DFT results

Q: What does HSE06 give for ScGeTe3 (space group R-3)?
A: The calculated direct band gap is 1.62 eV.